Simulation summary

ωB97M-V//ωB97X-D3(BJ) run on gas-phase dissociative ionization e⁻ + Al(CH2tBu)Cl2 → AlCl2⁺ + CH2tBu + 2 e⁻ (remark: not checked against measurements) finished: thermochemical threshold energy at 0 K = 11.28 eV
RPBE//rev-vdW-DF2 run on CCHCHCC(ads) → CHCHC(ads) + C2(ads) on RuAl(100) with Al termination (remark: not checked against measurements) finished: reaction energy (each species adsorbed separately) = 0.46 eV
PBEsol + Landauer transport run on asymmetric 33.6° grain boundary (-2 -13 5)/(-3 -3 2) (Σ33) in fcc Au (remark: the same calculation in r2SCAN missed its lab check; a form of nearly equal energy has another resistance) finished: specific resistance = 0.318 fΩ m², mean electron reflection probability (incident from the (-2 -13 5) grain) = 23.4 %, mean electron reflection probability (incident from the (-3 -3 2) grain) = 19.9 %, Landauer conductance per area = 0.6794 ×10¹⁵ S/m²
r2SCAN+rVV10 run on intralayer interstitial Ti_i in unsupported monolayer InSe (remark: the same atoms are lower as another defect; such values missed their lab check) finished: transition level above valence band (+1/0) = 1.00 eV, transition level below conduction band (+1/0) = 1.07 eV, transition level relative to the vacuum level (+1/0) = -5.27 eV, transition level above valence band (0/-1) = 1.84 eV, transition level below conduction band (0/-1) = 0.23 eV, transition level relative to the vacuum level (0/-1) = -4.43 eV
rev-vdW-DF2 run on reaction Al(acac)(CH3)* → Al(acac)* + CH3* on Al-terminated θ-CuAl2(001) precovered with 10.9 O per nm², 1.46 nm² cell, acac: acetylacetonate (remark: this method missed its lab check on clean surfaces' barriers; the surface itself rearranges; the layer rearranges into a lower form than its reference; an adsorbed state may be short-lived; the layer has a lower arrangement that the search missed; the barrier may be too high, as the path starts above the reactants' lowest state; counts from the reactant's rearranged layer; the top may be too high, as its layer is in a higher form than the reactant's; may include a further rebuilding of the surface; the path may rise further; only an estimate, as no saddle converged) finished: reverse activation barrier from the separately adsorbed products = 2.24 eV
PBEsol + Boltzmann transport with a constant mean free path run on CdCu2Zr (space group Fm-3m, #225), structure optimized with r2SCAN (remark: the same calculation in r2SCAN missed its lab check) finished: ordinary weak-field Hall coefficient at 295 K (negative if electron-like) = 3.69 ×10⁻¹⁰ m³/C
rev-vdW-DF2 on r2SCAN+rVV10 geometries run on one Pb atom on free-standing pristine monolayer 1T-ZrS2 (remark: not checked against measurements; may not be converged; assumes that the spin changes freely) finished: barrier to pass through the sheet from where it lands = 4.32 eV
ωB97M-V//ωB97X-D3(BJ) run on the gas-phase dissociative ionization e⁻ + CHClBrI → CClBrI⁺ + H + 2 e⁻ finished: thermochemical threshold energy at 0 K = 11.66 eV
PBEsol run on Pt3Sb (space group I4/mmm, #139), structure optimized with r2SCAN finished: mean Fermi velocity = 4.39 ×10⁵ m/s
r2SCAN+rVV10 run on amorphous-phase CaMgSi2O6, reaction Mg-O + H2O → Mg-OH + H-O of one molecule with one Mg-O bond, at one 2.02 Å bond picked for a low transition state and for a low product, with the attacked Mg bonded to 5 O, and the leaving O to 1 Si, 1 Mg and 1 Ca at angles of 88° and 118° to the bond, at the transition state (remark: a learned potential made the glass; other bonds change too; the attacked bond doesn't fully break) finished: Bader charge of the attacked Mg = 1.70 e, Bader charge of the leaving O = -1.55 e, Bader charge of the molecule's O = -1.42 e, Bader charge of the transferred H = 0.64 e
rev-vdW-DF2 run on coherently strained Ta film on bare TiC(100) (remark: the same calculation in r2SCAN+rVV10 missed its lab check on wetting) finished: energy per atom to add monolayer 1 from the unstrained bulk metal (negative if it wets) = 0.72 eV, energy per atom to add monolayer 2 from the unstrained bulk metal = 0.21 eV, energy per atom to add monolayer 3 from the unstrained bulk metal = 0.06 eV, change in surface energy from the first monolayer, against the bulk metal = 1.23 J/m², binding energy per atom of the first monolayer against free atoms (positive if bound) = 7.54 eV
r2SCAN+rVV10//rev-vdW-DF2 run on reaction Ru(Me-amd)2* + O* → Ru(CH3NC(CH3)NCH2)(Me-amd)* + OH* on Ru(0001), Me-amd: N,N'-dimethylacetamidinate (remark: this method puts whole depositions too far uphill) finished: reaction energy (each species adsorbed separately) = 0.34 eV
r2SCAN ΔSCF on r2SCAN+rVV10 geometries run on bare β-Ga2O3(010), C atom (in C5HF6O2; bonded to 3 F and C; C-F 1.31 to 1.42 Å, C-C 1.57 Å) of reacted hexafluoroacetylacetone (enol) (split into C5HF6O2 (on Ga and O) and H (on O)), coverage 0.73 per nm² (remark: its lab check passed, but had no case like this; the surface is metastable, as it has a lower form; other products may be lower; less sure, as electrons probably drifted into a level that the hole pulls down) finished: core-level C 1s binding energy (from the vacuum level of the adsorbate-free surface, calibrated to one measured line) = 298.13 eV
DD-r2SCAN run on alpha-quartz O2Si (space group P3_221, #154), interstitial gold (Au_i), total spin moment of 1 μB in the +2 charge state and 0 μB in the +1 charge state (remark: such values missed their lab check) finished: emission width at 0 K (electron capture at charge +2) = 0.62 eV, emission width at 0 K (hole capture at charge +1) = 0.57 eV
PBEsol with a finer k-mesh on r2SCAN+rVV10 geometries run on short-circuited Al(111)/wurtzite AlN(0001)/Al(111) capacitor, 8 cation planes thick, fcc Al strained to fit the film, abrupt single-domain model, polarized from bottom to top, with one N moved from the film's outermost layer into the electrode at the top interface, one per 58 Å², neutral cell (remark: not checked against measurements; an electrode reconstructed) finished: energy to move that N into the electrode = 3.23 eV
r2SCAN+rVV10 run on wurtzite AlN containing 33.3 at.% gadolinium relative to total cations, (0001) film, -3% biaxial strain, one Al32Gd16N48 SQS, lowest-barrier unconstrained switching path found, 48 f.u. (remark: not checked against measurements; the path passes a structure below both polar states) finished: switching barrier = 17.6 meV per formula unit